Calculated properties

formula, symmetry, method, result
Li₂NpPuF₈, #82, r2SCAN+U, magnetization M 0.08 Bohr magnetons per atom
CsNaFeBr4, P-1, r2SCAN+U+rVV10, atomic volume 33.1 Å³/atom